Calculated properties

ScInSe3 (space group Cmc2_1) | r2SCAN and r2SCAN+rVV10 | ε_inf 8.12 | ionic dielectric constant 10.3 | n 2.85 | optical birefringence 0.574 | reflectance R (hν < E_g) 0.231 | electronic contribution to the polarizability 21.4 Å³ per formula unit
MgZnS2 (space group R3m) | DFT-r2SCAN | ε_inf 4.56 | ionic dielectric constant 2.95 | n 2.13 | optical birefringence 0.034 | reflectance R (hν < E_g) 0.131 | electronic contribution to the polarizability 10.9 Å³ per formula unit
Y2RhSbO7 (space group Imma) | DFT-HSE06 | ε_inf 4.53 | n 2.13 | optical birefringence 0.061 | reflectance R (hν < E_g) 0.130 | electronic contribution to the polarizability 17.3 Å³ per formula unit
IrSb2 (space group P2_1/c) | DFT-HSE06 | ε_inf 19.2 | n 4.38 | optical birefringence 0.202 | reflectance R (hν < E_g) 0.395 | electronic contribution to the polarizability 13.8 Å³ per formula unit
Ba2PdZrO6 (space group Fm-3m) | DFT-HSE06 | ε_inf 5.73 | n 2.39 | optical birefringence 0.000 | reflectance R (hν < E_g) 0.169 | electronic contribution to the polarizability 20.1 Å³ per formula unit
CsBa2Cr2F11 (space group I4/mmm) | DFT-HSE06 | ε_inf 2.21 | n 1.49 | optical birefringence 0.013 | reflectance R (hν < E_g) 0.038 | electronic contribution to the polarizability 18.9 Å³ per formula unit
BiScS3 (space group R3c) | DFT-HSE06 | ε_inf 8.62 | n 2.94 | optical birefringence 0.086 | reflectance R (hν < E_g) 0.242 | electronic contribution to the polarizability 20.6 Å³ per formula unit
SrAgGaF6 (space group P-31c) | DFT-r2SCAN (remark: has imaginary modes) | ε_inf 2.34 | n 1.53 | optical birefringence 0.040 | reflectance R (hν < E_g) 0.044 | electronic contribution to the polarizability 9.65 Å³ per formula unit | frequency of the highest polar LO mode 540 cm-1